Simulation summary

r2SCAN gives AgCu2In3 (space group P6/mmm) a theoretical density of 8.03 g cm⁻³, an E_hull (compound itself excluded from the hull) of 48 meV atom⁻¹, a crystal binding energy relative to isolated atoms of 2.99 eV per atom and a DOS at EF of 0.36 per eV per atom.